Simulation summary

Ta<sub>5</sub>Nb<sub>2</sub>W<sub>5</sub> (001) surface (#12), slab: large by the study of adsorption in HSE06+D4 (starting from r2SCAN's structures) (remark: on one of two sides that nearly tie) -> E<sub>ads</sub>(O) from HSE06+D4 -2.341 eV
α-Zr (P63/mmc), (11-22) surface by r2SCAN+rVV10 -> work function Φ 3.63 eV; vs lab value: Zr (P63/mmc): work function 4.05 eV (thermionic)
Ti<sub>3</sub>V<sub>2</sub>Si<sub>3</sub> (#193) by PBEsol -> density ρ 4.89 g/cc, signed distance to the hull of all other phases (positive above) -30 meV/atom, DOS at the Fermi level 0.81 per eV per atom
In7IrAs8S32 (I-4) by r2SCAN+rVV10 -> density ρ 3.62 g/cc, signed distance to the hull of all other phases (positive above) 134 meV/atom, cohesion energy 3.36 eV per atom
Cu<sub>2</sub>CdSnTe<sub>3</sub>S (#8), V<sub>Cu</sub><sup>×</sup> by r2SCAN -> total magnetic moment change ΔM upon vacancy formation 0.00 μB
Sm<sub>2</sub>Ir<sub>2</sub>Ge (#71) by r2SCAN -> shear modulus G 34 GPa, elastic modulus 94 GPa
In<sub>7</sub>TaSe<sub>20</sub> (110) surface (#1) by r2SCAN+rVV10 -> E<sub>surf</sub> 0.18 J/m2
Cd<sub>2</sub>ZnTe<sub>3</sub> (#9), Co<sub>Cd</sub> by the study of a defect (r2SCAN+rVV10, against HSE06's band edges) -> E<sub>form</sub> (mid-gap Fermi level, growth conditions favoring the defect) 0.47 eV, ΔH<sub>f</sub> of the defect at E<sub>F</sub> = E<sub>VBM</sub> + E<sub>g</sub>/2 on its energetically preferred site, in its most favorable growth limit 0.47 eV
Ba<sub>7</sub>Nb<sub>4</sub>MoO<sub>20</sub> (#156) by HSE06 -> E<sub>form</sub> -2.92 eV per atom
In<sub>2</sub>GeTe<sub>4</sub> (#82) by HSEsol -> theoretical energy band gap 1.00 eV
Tl<sub>3</sub>BiTe (#11) by r2SCAN+rVV10 -> density ρ 9.31 g/cc, signed distance to the hull of all other phases (positive above) 33 meV/atom, cohesion energy 2.60 eV per atom, DOS at the Fermi level 0.06 per eV per atom
TiVMo<sub>2</sub> (110) surface (#225) by r2SCAN -> E<sub>surf</sub> 2.48 J/m2